Simulation summary

Task: estimate the r2SCAN meta-GGA result for Li₆MgTe₄ [P4̄m2].
Answer: B_0 29 GPa

Q: What does r2SCAN meta-GGA give for Sc3GeSi4 [Amm2]?
A: The density is 3.87 g/cc, the energy above the lowest-energy combination of other phases is 44 meV per atom, the cohesive energy is 4.94 eV per atom and the electronic DOS g(E_F) is 0.41 per eV per atom.

Q: What does r2SCAN+rVV10 give for As₁₀S₃₀Sc₃₁ [P1]?
A: The net magnetization is 0.00 μB/atom.

Q: What does r2SCAN meta-GGA give for the (101̄1) Ir₁₆O₄₈Sr₇Zn surface [P31m]?
A: The surface energy γ is 0.84 J/m².

Task: estimate the r2SCAN+rVV10 result for the (100) In₂S₆SiTl₂ surface [I4/mcm].
Answer: surface energy γ 0.25 J/m²

Task: estimate the r2SCAN meta-GGA result for the (010) M-neodymium tantalate surface (remark: 4f levels left out).
Answer: ionization potential 7.40 eV

Q: What does r2SCAN meta-GGA give for CuNi₃Pt₈ [P3̄m1]?
A: The energy above the lowest-energy combination of other phases is 4 meV per atom and the electronic DOS g(E_F) is 0.49 per eV per atom.

Task: estimate the r2SCAN meta-GGA result for 3R beta-copper thiocyanate [R3m].
Answer: shear modulus 17 GPa and elastic modulus 45 GPa

Q: What does r2SCAN+rVV10 give for HfKN₅Sc₂Ta [R3m]?
A: The net magnetization is 0.00 μB/atom.

Q: What does r2SCAN+U+rVV10 give for CoNaNi₂O₆ [I4₁/amd]?
A: The formation enthalpy is -0.99 eV per atom.

Q: What does r2SCAN meta-GGA give for Al₂GeN₄Zn [I4̄2m]?
A: The formation enthalpy is -0.97 eV per atom.

Task: estimate the r2SCAN+rVV10 result for Ag₃S₄V [P4̄3m].
Answer: shear modulus 6 GPa and elastic modulus 19 GPa

Task: estimate the r2SCAN+rVV10 result for CaO₆RaTi₂ [Pm3̄m].
Answer: net magnetization 0.00 μB/atom

Q: What does r2SCAN+rVV10 give for the (100) CaI₄Sr surface [P2/c]?
A: The surface energy γ is 0.30 J/m².

Task: estimate the r2SCAN meta-GGA result for a (110) slab of iron(III) antimonate (FeSbO₄) [I4₁md].
Answer: surface energy γ 1.26 J/m²

Task: estimate the r2SCAN+rVV10 result for the (101̄4) N₂NaRe surface [P6₃/mmc].
Answer: surface energy γ 2.18 J/m²

Q: What does optB86b-vdW give for the (0001) LiNb₂S₄ surface [R3̄m]?
A: The surface energy γ is 0.22 J/m².

Task: estimate the HSE06 hybrid DFT result for BaCu2S2 [Pnma].
Answer: calculated smallest direct gap 2.07 eV and calculated electronic band gap E_g with SOC included 2.07 eV
When BaCu2S2 (Pnma) is measured, the band gap is 2.3 eV (α).

Q: What does r2SCAN meta-GGA give for BaCuScTe3 [Cmcm]?
A: The formation enthalpy is -1.36 eV per atom.

Task: estimate the r2SCAN+rVV10 result for Ir₄KSb₁₂ [Im3̄].
Answer: net magnetization 0.00 μB/atom

Task: estimate the r2SCAN meta-GGA result for tricadmium silicate (Cd₃SiO₅) [P4/nmm].
Answer: density 6.35 g/cc, energy above the lowest-energy combination of other phases 1 meV per atom and cohesive energy 4.34 eV per atom

Q: What does HSE06 hybrid DFT give for Ba4PbO6 [R-3c]?
A: The calculated smallest direct gap is 3.26 eV and the calculated electronic band gap E_g with SOC included is 3.27 eV.

Q: What does r2SCAN meta-GGA give for beryllium sulphide (BeS) [Cc]?
A: The atomic volume is 15.3 Å3/atom.

Task: estimate the r2SCAN meta-GGA result for the (131) surface of YHf2ZrN5 [Cmcm].
Answer: surface energy γ 1.74 J/m²